Simulation summary

compound & symmetry & system & theory & remark & result \\
\hline
gallium(III) arsenide & - & Na replacing Ga (Na$_{Ga}$), charge -1, spin 1/2, about C3v symmetry, nucleus: Ga with 4 As at 2.44 to 2.45 Å, 5.84 Å from the atom with the most spin, mean of 3 alike & HSE & the isotropic part lacks core polarization & isotropic ⁶⁹Ga hyperfine coupling a 13.0 MHz; axial ⁶⁹Ga hyperfine coupling b (A∥ = a + 2b) 4.54 MHz \\
single Bi adatom at a triangular-microfacet step edge (B step) on the (111) face of Al & - & - & transition-state theory on RPBE with r2SCAN+rVV10's prefactor & the same calculation in r2SCAN+rVV10 missed its lab check on barriers & rate per path of descending the step by a hop (25 °C) 2e+06 s⁻¹; rate per path of descending the step by a hop (100 °C) 3e+07 s⁻¹; rate per path of descending the step by a hop (250 °C) 6.3e+08 s⁻¹; rate per path of descending the step by a hop (400 °C) 3.5e+09 s⁻¹ \\
cobalt monoaluminide(110) & #221 & bulk cleaved between atomic layers separated by 1.99 Å, 16.0 Å slab with Co and Al in each outermost layer, after relaxation in the 1×1 in-plane cell & r²SCAN & - & work function 4.94 eV \\
A-lanthanum(III) oxide & - & complex formed by Al replacing La and F replacing O (Al$_{La}$–F$_{O}$), charge +1, at a 6-fold site of O, Cs symmetry, atom: the defect's F, with 5 La and 6 O as neighbours & r²SCAN & - & single-atom (Einstein) wavenumber (stiffest axis, with all other atoms held) 263 cm-1; single-atom (Einstein) wavenumber (middle axis, with all other atoms held) 199 cm-1; single-atom (Einstein) wavenumber (softest axis, with all other atoms held) 196 cm-1 \\
scandium trialuminide & #221 & randomly placed Ar atoms on Sc sites, concentration 23% on the scandium sublattice, 5.8 per 100 sites overall & GGA-PBEsol & many defects may have changed form on relaxing & density 2.92 g/cm³; volume change from the perfect crystal with as many sites (uncertain by 0.5 points or more) 4.7 % \\
O vacancy occupied by a single H atom in amorphous Ga-Sn-Zn-O (Ga:Sn:Zn = 1:2:4) & - & - & HSE06 (relaxed in HSE06) & a learned potential made the glass; not checked against measurements & standard deviation over sites of the lowest single-hop barrier (charge +1, from H on metal to a hydroxyl) 0.69 eV; standard deviation over sites of the lowest single-hop barrier (charge +1, H moves among the metals) 0.84 eV \\
am-InGaZnO$_4$ with a surface OH concentration of 6.9 per nm² & - & Sn atom (in C2H7O3Sn; bonded to 3 O, and to 2 O of the surface) of the adsorbed product of the step O-Sn(OMe)3* + H2O → O-Sn(OH)(OMe)2* + MeOH (earlier: Sn(OMe)4 monomer binds at O-H and loses OMe as MeOH), adsorbed at a surface density of 0.86 × 10¹⁴ per cm² & PBEsol ΔSCF on r2SCAN+rVV10 geometries & its lab check passed, but had no case like this; one small patch, and a learned potential made the glass; the surface is metastable, as it has a lower form; its calibration, in a metal, may not carry over; the product may have lower forms & core-level Sn 3d5/2 binding energy (from the vacuum level of the adsorbate-free surface, calibrated to one measured line) 491.52 eV \\
first transition state (TS1) along the pathway by which HCl breaks the Hf–O bond of HfF$_3$-OHf(OH)$_3$ (a cluster representing HfO$_2$) in water & - & 3 further explicit waters, etchant at 1 mol/L, its parts already together, a path on which the metal first binds the new group; at this point: Hf-Cl forms & B3LYP-D4/C-PCM & - & Hf-O distance (bond to the leaving group) 2.081 Å; magnitude of the imaginary frequency 47 cm-1; Hf-Cl distance (forming bond) 3.632 Å; angle between the forming bond and the bond to the leaving group 72 degrees \\
oxygen vacancy with an added fluorine atom near the interface of monoclinic HfO$_2$(001) deposited on amorphous SiO$_2$ & - & z = 2.5 Å into m-HfO$_2$, with z = 0 at interface 1 & HISS & one site in one model; shallow levels aren't counted & stable charge across the gap of monoclinic HfO2 1 e \\
diffusion of Sb along the coincidence interface between Rh(111) and Ti-terminated TiN(111) & - & 16:13 heterointerface supercell, azimuthal angle 13.9°, misfit strain of -0.4% and -0.4% accommodated in TiN & RPBE & the same calculation in r2SCAN missed its lab check; an idealized interface & segregation energy from its most stable site in bulk Rh (negative if bound) -0.24 eV \\
(110)-oriented germanium in which every top surface atom carries one H atom & - & etch step Cl2(g) → Cl (on a further Ge) + Cl (on the site's own Ge), with the surface's Ge-Ge and Ge-Ge parted, and Ge-H formed (the first reaction of Cl2 near the Ge-Ge chain bond of (*Ge)(*GeH)2GeH), simulation box with 1.36 nm² in-plane area & RPBE//r2SCAN+rVV10 & r2SCAN+rVV10 missed its lab check on barriers; a lower path may exist; another bond may react more easily & activation barrier (from the adsorbed state) 0.66 eV; transition-state energy (relative to the separated reactants) 0.67 eV; reverse barrier 1.59 eV \\
SiO$_2$(101) (α-cristobalite, 4.9 single silanols/nm²) & - & band of the rock of CH3 bonded to Ga (the lower in wavenumber of 2 such; 2 modes per cell) at the reacting site after the step Hf-O-H* + GaMe3 → Hf-O-GaMe2* + CH4 (earlier: HfCl4 binds at O-H and loses Cl as HCl, then H2O replaces the grafted group's Cl with OH, releasing HCl (three times)), computational cell 1.6 nm² in area & GGA-PBEsol & such values missed their lab check in r2SCAN+rVV10; the product may have lower forms & harmonic wavenumber (intensity-weighted mean) 670 cm-1 \\
Mo(CO)₅* dissociation to Mo(CO)₄* + CO* on β-Mo₂N(001) (Mo/N termination) & - & - & harmonic transition-state theory on optB88-vdW//rev-vdW-DF2 & the same calculation in rev-vdW-DF2 missed its lab check on barriers; only an estimate, as no saddle converged & log10 of the forward rate constant in s⁻¹ (200 °C) 11.3; log10 of the forward rate constant in s⁻¹ (300 °C) 11.5; log10 of the forward rate constant in s⁻¹ (400 °C) 11.6 \\
bixbyite In2O3 & Ia-3 & Ga on In's site next to Ga on In's site, charge +1, spin 1/2, on the In site with 6 O at a mean 2.18 Å and the In site with 6 O at a mean 2.19 Å, about C1 symmetry, nucleus: O with 1 Ga at 2.08 Å and 2 In at 2.19 to 2.31 Å, with the most spin & DD-PBE0 on HSE06 geometries & - & isotropic ¹⁷O hyperfine coupling a -47.4 MHz; axial ¹⁷O hyperfine coupling b (A∥ = a + 2b) -124 MHz; quadrupole coupling eQVzz/h of ¹⁷O -13.0 MHz; net spin on the atom (in its Voronoi cell) 0.828 electrons \\
gaseous Ga(SMe)3 & - & name: tris(methanethiolato)gallium & binary-encounter-Bethe (BEB) theory on G0W0 levels//ωB97X-D3(BJ) & not checked against measurements & electron energy at the peak of the ionization cross section 66 eV \\
SiHCl$_2$ adsorbate on the Si termination of Mo$_3$Si(110) with an existing PF$_3$ adlayer (3.7 PF$_3$ nm⁻²) & - & slab area 1.35 × 10⁻¹⁴ cm² per cell & rev-vdW-DF2 & - & shortest bond from adsorbate Si to surface Mo 2.45 Å; shortest bond from adsorbate Si to surface Si 2.57 Å; shortest bond from adsorbate H to surface Mo 1.78 Å; Cl-Si bond length within the adsorbate 2.12 Å; Si-H bond length within the adsorbate 1.86 Å \\
zirconium monocarbide & #225 & vacancy-assisted Zn migration, substitutional on the Zr site, paired with V_Zr & PBEsol on r2SCAN geometries & not checked against measurements; a lower path may be missing; activation energies built on it missed their lab check & migration barrier (in all three dimensions) 4.94 eV; top of the highest hop in which the guest moves (above the lowest guest-vacancy pair) 3.71 eV \\
reaction cyclo[C(CH$_2$CH$_3$)CH$_2$CH$_2$CHCH]* → EtCpH* + H* on Rh(100) & - & EtCpH: 1-ethylcyclopentadiene & harmonic transition-state theory on optB88-vdW//rev-vdW-DF2 & the same calculation in rev-vdW-DF2 missed its lab check on barriers & log10 of the forward rate constant in s⁻¹ (200 °C) 10.8; log10 of the forward rate constant in s⁻¹ (300 °C) 11.1; log10 of the forward rate constant in s⁻¹ (400 °C) 11.3; log10 of the backward rate constant in s⁻¹ (300 °C, per site at unit coverages) 6.8 \\
gaseous GeBrI & - & name: bromoiodogermylene & binary-encounter-Bethe (BEB) theory on G0W0 levels//ωB97X-D3(BJ) & not checked against measurements & total electron-impact ionization cross section at 10 eV 0.139 Å²; total electron-impact ionization cross section at 12 eV 1.53 Å²; total electron-impact ionization cross section at 15 eV 4.35 Å²; total electron-impact ionization cross section at 20 eV 7.94 Å²; total electron-impact ionization cross section at 30 eV 11.9 Å²; total electron-impact ionization cross section at 50 eV 14.0 Å² \\
m-hafnium dioxide & - & complex formed by Si replacing Hf and Ti replacing Hf (Si$_{Hf}$–Ti$_{Hf}$), defect charge -1, C1 point symmetry & PBEsol at r2SCAN's lattice & - & mean distance from Si to 3 O neighbours (for the defect's Si) 1.666 Å \\
ordered Mg$_{0.75}$Cd$_{0.25}$Te & #215 & Si interstitial (Si$_{i}$), ordered compound, μ$_i$ set to the pure elements & rev-vdW-DF2 with HSE06 band edges & a lower state may be missing; not checked against measurements & formation energy with Fermi level in mid gap 2.94 eV; most stable charge with Fermi level in mid gap 2 e \\
third transition state in the aqueous cleavage of the Sc-O bond of Sc(OH)2(H2O)-OSi(OH)3 (a cluster model of a silicate of Sc) by HF with H3O⁺ & - & 3 further explicit waters, etchant at 1 mol/L, its parts already together, a path on which the metal first binds the new group; at this point: Sc-O breaks & B3LYP-D4/C-PCM & - & Sc-O distance (bond to the leaving group) 2.721 Å; magnitude of the imaginary frequency 68 cm-1 \\
amorphous In-Zn oxide (In:Zn = 1:5) & - & O atom (bonded to 4 Zn at 1.92 to 1.98 Å), defect-free, quenched sample 6 & HSE06 on r2SCAN geometries & such values missed their lab check; a learned potential made the glass; the sign means little, as η is near 1 & quadrupole coupling C_Q of ¹⁷O -2.20 MHz \\
a-InGaO (In:Ga = 1:1) & - & O atom (bonded to 2 In and 1 Ga at 1.79 to 2.17 Å), defect-free, melt-quenched sample 6 & HSE06 on r2SCAN geometries & such values missed their lab check; a learned potential made the glass & quadrupole coupling C_Q of ¹⁷O 5.56 MHz \\